Calculated properties

We ran r2SCAN+rVV10 on the reaction GaCH3(g) + H* → GaH(CH3)* (insertion in a surface bond) at a surface In atom on InN(0001) with adsorbed H (H on 3 of every 4 surface atoms, 1.30 nm² slab cell) and found that its d(Ga–In) at the TS (bond formed) is 2.89 Å, its d(Ga–H) at the TS (bond formed) is 1.57 Å, its R(In-H) in the transition-state geometry, bond broken is 3.08 Å and its lower bound on ν$_{imag}$ at the transition state is 131 1/cm.